Computed values

We ran SG4 on LuScZnIn [I4/mmm] (ε_biax = -3% in the (110) plane) and found that its mean atomic volume is 20.6 A^3/atom.
When MgGe2O5 [Cmcm] is calculated with MACE-MPA-0 (machine-learned potential), the mean atomic volume is 11.1 A^3/atom.
When MgZnS2 [Pna21] (ε_biax = +0.5% in the (001) plane) is calculated with PET-OMat-S (machine-learned potential), the mean atomic volume is 21.8 A^3/atom.
When Ru2PtAl3 [Cmmm] is calculated with PBEsol, the mean atomic volume is 13.4 A^3/atom.